Simulation summary

When In4AsP2Sb (space group P-42m) is calculated with DFT (LDA), the E_mix (ref. In4P3Sb and In4As3Sb, both P-43m) is 1.954 meV per atom, the modulus of rigidity (Hill average) is 27.53 GPa, the Young's modulus E in the Hill approximation is 71.64 GPa, the largest normal-mode wavenumber at the simulation cell's Brillouin-zone center is 301.8 cm^-1, the VRH Poisson's ratio is 0.301 and the empirical-model Hv is 4.156 GPa.